Computed values

- clean Ir(111), ordered monolayer of the alkyne C10H18 (R-C≡CH → RCC* + ½ H2, R = octyl), grafting density 3.93 molecules/nm², 1 per simulation cell: rev-vdW-DF2 number of tail bonds in the gauche conformation 0 per cell, average number of molecule–surface bonds 5 per molecule, average adsorbate–substrate bond length d(C–Ir) 2.16 Å
- clean Pd(111), ordered monolayer of the carboxylic acid C19H38O2 (R-COOH → RCOO* + ½ H2, R = octadecyl), grafting density 4.36 molecules/nm², 2 per simulation cell: rev-vdW-DF2 (remark: r2SCAN+rVV10's magnetism here may be an artefact) number of tail bonds in the gauche conformation 0 per cell, average number of molecule–surface bonds 2 per molecule, average adsorbate–substrate bond length d(O–Pd) 2.10 Å
- bare (001)-oriented monoclinic ZrO2 surface, ordered monolayer of the amine C4H11N (R-NH2 → RNH2*, R = butyl), grafting density 3.73 molecules/nm², 1 per simulation cell: rev-vdW-DF2 number of tail bonds in the gauche conformation 0 per cell, average number of molecule–surface bonds 1 per molecule, N–Zr adsorption bond length (N of the molecule, Zr of the surface) 2.40 Å
- clean (10-10) facet of GaN, ordered monolayer of the carboxylic acid C12H24O3 (R-COOH → RCOO* + H*, R = 11-hydroxyundecyl, H* on a surface anion), grafting density 4.06 molecules/nm², 2 per simulation cell: rev-vdW-DF2 number of tail bonds in the gauche conformation 0 per cell, average number of molecule–surface bonds 1.5 per molecule, average adsorbate–substrate bond length d(O–Ga) 1.96 Å
- clean Ta(110), ordered monolayer of the alcohol C8H18O (R-OH → RO* + ½ H2, R = octyl), grafting density 5.21 molecules/nm², 2 per simulation cell: rev-vdW-DF2 number of tail bonds in the gauche conformation 0 per cell, average number of molecule–surface bonds 3 per molecule, average adsorbate–substrate bond length d(O–Ta) 2.23 Å
- fully H-terminated diamond (111), i.e. one H atop each top-layer C, ordered monolayer of the alkene C14H28 (C-H* + R-CH=CH2 → C-CH2CH2R*, R = dodecyl), grafting density 5.21 molecules/nm², 2 per simulation cell: rev-vdW-DF2 number of tail bonds in the gauche conformation 0 per cell, average number of molecule–surface bonds 1 per molecule, mean bond length from the molecule's C to the surface's C 1.58 Å
- clean (100) facet of TiC, ordered monolayer of the thiol C4H10S (R-SH → RS* + ½ H2, R = butyl), grafting density 5.36 molecules/nm², 1 per simulation cell: rev-vdW-DF2 number of tail bonds in the gauche conformation 0 per cell, average number of molecule–surface bonds 3 per molecule, S–C adsorption bond length (S of the molecule, C of the surface) 1.83 Å, average adsorbate–substrate bond length d(S–Ti) 2.54 Å
- bare tetragonal SrTiO3(001), SrO-ended, ordered monolayer of the sulfonic acid C18H38O3S (R-SO3H → RSO3* + H*, R = octadecyl, H* on a surface anion), grafting density 3.3 molecules/nm², 1 per simulation cell: rev-vdW-DF2 number of tail bonds in the gauche conformation 0 per cell, average number of molecule–surface bonds 4 per molecule, average adsorbate–substrate bond length d(O–Sr) 2.75 Å